When orthorhombic IrNbRhRu (space group No. 47) is calculated with r²SCAN, the reflectivity (450 nm) is 68 %, the reflectivity (550 nm) is 63 %, the reflectivity (633 nm) is 61 % and the reflectivity (650 nm) is 61 %.
We ran r²SCAN on monoclinic Ni2Sb3Te (space group No. 6) and found that its reflectivity (450 nm) is 60 %, its reflectivity (550 nm) is 59 %, its reflectivity (633 nm) is 60 % and its reflectivity (650 nm) is 60 %.
When orthorhombic Ga2LaMg4 (space group No. 65) is calculated with r²SCAN, the reflectivity (450 nm) is 67 %, the reflectivity (550 nm) is 62 %, the reflectivity (633 nm) is 63 % and the reflectivity (650 nm) is 63 %.
We ran r²SCAN on tetragonal Al8Cu4Tm (space group No. 139) and found that its reflectivity (450 nm) is 67 %, its reflectivity (550 nm) is 65 %, its reflectivity (633 nm) is 64 % and its reflectivity (650 nm) is 64 %.
We ran r²SCAN on orthorhombic Ni2YZn10 (space group No. 69) and found that its reflectivity (450 nm) is 58 %, its reflectivity (550 nm) is 61 %, its reflectivity (633 nm) is 63 % and its reflectivity (650 nm) is 63 %.
We ran r²SCAN on tetragonal BaMg2NiZn (space group No. 123) and found that its reflectivity (450 nm) is 53 %, its reflectivity (550 nm) is 49 %, its reflectivity (633 nm) is 46 % and its reflectivity (650 nm) is 46 %.
When tetragonal Ca2LaZn (space group No. 139) is calculated with r²SCAN, the reflectivity (450 nm) is 56 %, the reflectivity (550 nm) is 65 %, the reflectivity (633 nm) is 65 % and the reflectivity (650 nm) is 65 %.
When monoclinic Au4Ba3Pd2 (space group No. 12) is calculated with r²SCAN, the reflectivity (450 nm) is 40 %, the reflectivity (550 nm) is 37 %, the reflectivity (633 nm) is 41 % and the reflectivity (650 nm) is 41 %.